Calculated properties

Calculations on an O vacancy near the interface of SiO2 on Si0.75Ge0.25(110) strained to Si (4.3 Å into the amorphous SiO2 from interface 1, at a site bonded to 2 Si) with HSE06 (remark: one site in one model; shallow levels aren't counted) yield a stable charge across the gap of Si0.75Ge0.25 of 0.00 e.